Simulation summary

Al(CH3)Cl(ads) → Al(CH3)(ads) + Cl(ads) on the Rh(100) surface was studied in r2SCAN+rVV10//rev-vdW-DF2 (remark: this method puts whole depositions too far uphill), where its ΔE of reaction with adsorbates at infinite separation equals -0.68 eV.